Task: estimate the r²SCAN result for K3TiF8 (Cmcm).
Answer: hole mass (along c) 4.6 m_e

Q: What does r²SCAN give for TiV2AuN (P4/mmm)?
A: The reflectance (450 nm) is 54 %, the reflectance (550 nm) is 55 %, the reflectance (633 nm) is 54 % and the reflectance (650 nm) is 54 %.

Q: What does r2SCAN+U give for Mn3Cr2Sn(PO4)6 (P1)?
A: The nearest neighbours (P–O) is 1.48 Å, the nearest neighbours (Mn–O) is 1.88 Å, the nearest neighbours (Cr–O) is 1.97 Å and the nearest neighbours (Sn–O) is 1.97 Å.

Task: estimate the r²SCAN result for the 121Sb Mössbauer spectrum of Li4GaSbO6 (C2).
Answer: isomer shift against InSb (Sb) 7.98 mm/s, quadrupole coupling (Sb) -1.00 mm/s, field gradient Vzz (Sb) 2.28 ×10²¹ V/m² and field gradient's asymmetry (Sb) 0.96

Q: What does r²SCAN give for BaAgMgF7 (P21/c)?
A: The field gradient Vzz (Ag) is -2.25 ×10²¹ V/m², the field gradient's asymmetry (Ag) is 0.21, the field gradient Vzz (Ba) is -4.91 ×10²¹ V/m², the field gradient's asymmetry (Ba) is 0.99, the quadrupole coupling size (Ba) is 28.0 MHz and the highest NQR line (Ba) is 16.1 MHz.

Task: estimate the r²SCAN result for Ca2Ge2Si (C2/m).
Answer: shear modulus 31.7 GPa, Young's modulus 78.8 GPa, Poisson ratio 0.24, density 3.67 g/cm³, hydrostatic bulk modulus 49.7 GPa and universal anisotropy index 0.57

Q: What does r²SCAN give for Ta4AlB (P4/mcc)?
A: The volume is 15 Å³ per atom.

Task: estimate the r²SCAN result for Ru5CuGa6 (Immm).
Answer: mean Bader basin volume (Ru) 16.4 Å³, mean Bader basin volume (Cu) 12.1 Å³ and mean Bader basin volume (Ga) 11.1 Å³

Task: estimate the r²SCAN result for K3VO2S2 (P21/c).
Answer: mean Bader charge (K) 0.84 e, mean Bader charge (V) 1.97 e, mean Bader charge (O) -1.06 e and mean Bader charge (S) -1.18 e

Q: What does r²SCAN give for Ta2NbRu3 (Pmma)?
A: The volume is 16 Å³ per atom.

Q: What does r2SCAN+rVV10 give for C14H24F4N4Ti (P-1)?
A: The elastic constant (C24) is 4.7 GPa, the elastic constant (C25) is 2.3 GPa, the elastic constant (C26) is -1.8 GPa, the elastic constant (C34) is 0.9 GPa, the elastic constant (C35) is -1.0 GPa and the elastic constant (C36) is 2.9 GPa.

Task: estimate the r2SCAN+rVV10 result for Tl2Cu2GeTe4 (Fmm2).
Answer: absorption of a small sphere in water (400 to 700 nm) 8.8 μm²/μm³ and absorption of a small sphere in water (700 to 1350 nm) 3.1 μm²/μm³

Q: What does r²SCAN give for Cr(SH)S (Pnma)?
A: The electron density of states mass is 0.33 m_e, the effective density of conduction states at 300 K is 4.7e+18 per cm³, the distance to the next conduction band of its spin is 0.75 eV, the distance to the conduction bottom of the other spin is 0.53 eV, the hole mass is 1.1 m_e and the hole density of states mass is 1.1 m_e.

Q: What does r²SCAN give for GdPaMn4Si4 (P4/mmm)?
A: The quadrupole coupling size (Mn) is 14.0 MHz and the highest NQR line (Mn) is 3.93 MHz.

Q: What does r2SCAN+rVV10 give for C8H2O4F4·2H2O (P21/c)?
A: The hole mass (along b) is 3.6 m_e and the hole mass (along c) is 4.4 m_e.

Task: estimate the r²SCAN result for SrMg2MnN4 (Pmn21).
Answer: mean Bader basin volume (Sr) 17.5 Å³, mean Bader basin volume (Mg) 5.5 Å³, mean Bader basin volume (Mn) 8.0 Å³ and mean Bader basin volume (N) 18.0 Å³